DFT results

We ran SevenNet-0 (machine-learned potential) on Mg2CdZn2O5 (I-4m2) (remark: without LO-TO splitting) and found that its top zone-centre optical mode is 574 1/cm. We ran MACE-MPA-0 (machine-learned potential) on hexagonal Ga3NiSc3Ge2 (P-62m) (remark: without LO-TO splitting) and found that its top zone-centre optical mode is 227 1/cm.